First-principles data

At the r2SCAN+rVV10 with HSE06 band edges level, the orthorhombic copper germanide (001)/monoclinic protactinium oxytribromide (10-1) interface (remark: this method failed a lab check: a barrier's change between two metals on one substrate) shows an electron barrier of 0.64 eV and a hole barrier of 2.16 eV. According to r2SCAN+rVV10 with HSE06 band edges, the D8m pentatungsten trisilicide (101)/high-temperature barium metasilicate (001) interface (remark: this method failed a lab check: a barrier's change between two metals on one substrate) has an electron barrier of 1.58 eV and a hole barrier of 4.88 eV. According to r2SCAN+rVV10 with HSE06 band edges, copper(001)/anatase-type titanium dioxide (101) has an electron barrier of 0.15 eV. At the r2SCAN+rVV10 with HSE06 band edges level, CuZn(110)/zinc blende-type boron nitride (110) shows an electron barrier of 2.69 eV. At the r2SCAN+rVV10 with HSE06 band edges level, Fm-3m ZrN(100) on Fm-3m SrO(100) (remark: this method failed a lab check: a barrier's change between two metals on one substrate) shows an electron barrier of 0.59 eV and a hole barrier of 4.18 eV. At the r2SCAN with HSE06 band edges level, trimolybdenum silicide/silicon(111), with Au segregated at the interface (remark: this method failed its lab check) shows an electron barrier of 0.16 eV and a hole barrier of 0.96 eV. According to r2SCAN+rVV10 with HSE06 band edges, the cubic YZn(100)/rhombohedral NaHoS2(10-14) interface (remark: this method failed a lab check: a barrier's change between two metals on one substrate; 4f levels left out) has an electron barrier of 0.16 eV and a hole barrier of 2.95 eV. At the r2SCAN+rVV10 with HSE06 band edges level, the cubic iron(111)/trigonal lanthanum oxide (0001) interface (remark: this method failed a lab check: a barrier's change between two metals on one substrate) shows an electron barrier of 1.56 eV and a hole barrier of 3.72 eV. At the DFT-r2SCAN level, TiSi(001)/Si(111) interface with As substituted for Si (1.95×10¹⁴ per cm²) (remark: an idealized interface; this method failed its lab check) shows an electron barrier of 0.14 eV and a hole barrier of 0.63 eV. At the r2SCAN+rVV10 with HSE06 band edges level, the cubic HfW2(110)/orthorhombic Ca2Ga2O5(010) interface (remark: this method failed a lab check: a barrier's change between two metals on one substrate) shows an electron barrier of 0.56 eV and a hole barrier of 3.45 eV. According to r2SCAN with HSE06 band edges, PdSn/zinc oxide (0001) (remark: this method failed its lab check) has an electron barrier of -0.16 eV and a hole barrier of 2.66 eV. At the r2SCAN+rVV10 with HSE06 band edges level, the hexagonal vanadium aluminum carbide (0001)/tetragonal InGaAs2(100) [zincblende (110)] interface (remark: this method failed a lab check: a barrier's change between two metals on one substrate) shows an electron barrier of 0.33 eV and a hole barrier of 0.22 eV. At the r2SCAN+rVV10 with HSE06 band edges level, the cubic TiIr3(110)/orthorhombic lanthanum ferrite (100) interface (remark: this method failed a lab check: a barrier's change between two metals on one substrate) shows an electron barrier of 1.53 eV and a hole barrier of 2.13 eV. At the r2SCAN with hybrid band edges level, the interface between amorphous Ga0.8Sr0.2O1.4 and 4H-SiC (remark: a learned potential made the glass; this method failed a lab check: barrier for electrons) shows an electron barrier of -0.942 eV. At the r2SCAN+rVV10 with HSE06 band edges level, Fm-3m ZrN(100) on I-42d CuAlS2(101) (remark: this method failed a lab check: a barrier's change between two metals on one substrate) shows an electron barrier of 2.02 eV and a hole barrier of 1.12 eV. At the r2SCAN+rVV10 with HSE06 band edges level, lead(111)/Sn-ended calcium stannate (010) shows an electron barrier of 1.09 eV.